| crystal | space group | functional | calculated E_g (with SOC) [eV] |
|---|---|---|---|
| Sn₄Pd₃Ca₂ | Cmce | r²SCAN | 0.00 |